Simulation summary

La3CuO2S3 in Pnma, #62 by r2SCAN shifted to the HSE06 gap → refractive index na at 589 nm 2.76, n (E ∥ b, λ = 589 nm) 2.80, refractive index at 589 nm for light polarized along c 2.79
Hf3Co2 in Immm by r2SCAN meta-GGA → Hf 5d electron count per atom (filled states) 3.1, mean energy of the filled hafnium 5d states measured from the Fermi level -2.22 eV, Co 3d electron count per atom (filled states) 7.9, mean energy of the filled cobalt 3d states measured from the Fermi level -2.00 eV
SrPt2Au10 in Fmmm, #69 by r2SCAN meta-GGA → real permittivity ε′ at 633 nm -5.6, Im(ε) at 633 nm 17
Ti3Rh in Pm-3n, #223 by r2SCAN meta-GGA → spontaneous magnetization 0.080 T, spin polarisation P(EF) -6 %
CaY4Te5 in I4/m, #87 by r2SCAN+rVV10 → unscreened Drude plasma frequency ħω_p 4.63 eV, smallest principal value of unscreened ħω_p 4.31 eV, lowest plasmon energy ħω_pl 1.97 eV, width Δ(ħω) of the transparency band above the plasmon 0.00 eV, quasi-static Q_LSPR (−ε1/ε2) at 633 nm 0.22, opaque-surface solar absorptance α_sol 48 %
LiMg2HgF8 in Cmmm by r2SCAN shifted to the HSE06 gap → theoretical blueshift of the absorption onset from the bandgap 0.07 eV, absorption threshold for vertical transitions at α = 10 μm⁻¹ 2.12 eV, ideal PCE at 0.5 μm absorber thickness (direct transitions only) 24.0 %
Ag3O2(CO3)2 in P21/c by r2SCAN shifted to the HSE06 gap → RI (long-wavelength limit) 2.84, optical permittivity ε_opt 8.04, refractive index at 589 nm 2.38, optical birefringence (λ → ∞) 0.744, birefringence (λ = 589 nm) 1.239, absorption threshold for vertical transitions at α = 1 μm⁻¹ 1.22 eV
Co2Ni3Cu in P4/mmm, #123 by r2SCAN meta-GGA → imaginary part of the dielectric constant due to interband transitions at 0.5 eV 54, imaginary part of the dielectric constant due to interband transitions at 0.75 eV 44, imaginary part of the dielectric constant due to interband transitions at 1 eV 37, imaginary part of the dielectric constant due to interband transitions at 1.25 eV 36, imaginary part of the dielectric constant due to interband transitions at 1.5 eV 28, imaginary part of the dielectric constant due to interband transitions at 2 eV 21
LaAs2 (lanthanum diarsenide) in P21/c, #14 by GW (G₀W₀@HSE06) → theoretical Eg (direct) 1.39 eV, quasiparticle weight at the valence band maximum 0.77, quasiparticle weight at the conduction band minimum 0.78, theoretical SOC-corrected band gap 0.51 eV, theoretical min. direct gap (incl. SOC) 1.36 eV
RuIrZn6 in Pmm2 by r2SCAN meta-GGA → resistivity–mean free path product along the worst axis 28.6 ×10⁻¹⁶ Ω m²
Ba3Mg3Ag8 in Immm, #71 by r2SCAN meta-GGA → minimum magnesium–silver bond distance d_min 2.82 Å, minimum barium–silver bond distance d_min 3.40 Å
Pd3Te4 in R-3m by r2SCAN+rVV10 → L* 88, CIE 1976 a* coordinate 0.00, color parameter b* 5, C* (CIELAB color) 5
CdF4 in C2/m, #12 by r2SCAN+rVV10 → ⟨q_Bader⟩(Cd) 1.52 e, ⟨q_Bader⟩(F) -0.38 e
NaHf2Te4 in P2/m, #10 by r2SCAN+rVV10 → real permittivity ε′ at 633 nm 1.9, Im(ε) at 633 nm 6.9
Sr2AuGa4Ge3 in P-4m2 by r2SCAN meta-GGA → formation enthalpy -0.43 eV/atom
InSBr (indium thiobromide) in P3m1, #156 by r2SCAN+rVV10 → minimum indium–sulfur bond distance d_min 2.52 Å, minimum indium–bromine bond distance d_min 2.87 Å
Y3NS3 in Pnma by HSE06 hybrid DFT → theoretical Eg (direct) 2.35 eV, theoretical SOC-corrected band gap 2.34 eV
C12H8BrClN2O4 in P-1, #2 by r2SCAN+rVV10 → mean Bader atomic volume of carbon 9.6 Å3, mean Bader atomic volume of hydrogen 5.3 Å3, mean Bader atomic volume of oxygen 17.0 Å3, mean Bader atomic volume of nitrogen 10.6 Å3, mean Bader atomic volume of bromine 35.0 Å3, mean Bader atomic volume of chlorine 29.5 Å3
CuAgZn5 in P4/mmm by r2SCAN meta-GGA → volume-specific absorption cross-section σ_abs/V of a small sphere in H₂O (400–700 nm) 16 μm²/μm³, volume-specific absorption cross-section σ_abs/V of a small sphere in H₂O (700–1350 nm) 1.4 μm²/μm³
Sc2VO4(AsO4) in I-4m2, #119 by r2SCAN meta-GGA → me* in the ab plane 1.8 m_0, me* along c 2.5 m_0
Ca3Au2Sb in P-3m1, #164 by r2SCAN meta-GGA → mean Bader atomic volume of calcium 14.3 Å3, mean Bader atomic volume of gold 33.8 Å3, mean Bader atomic volume of antimony 43.1 Å3
FrFeTe2 in Immm, #71 by HSE06 hybrid DFT → theoretical Eg (direct) 1.67 eV, theoretical SOC-corrected band gap 1.32 eV
LaMgPd2 in Pmmn, #59 by r2SCAN meta-GGA → L* 76, CIE 1976 a* coordinate 9, color parameter b* 7, C* (CIELAB color) 12
La2CuIn in P4/mmm, #123 by r2SCAN meta-GGA → formation enthalpy -0.36 eV/atom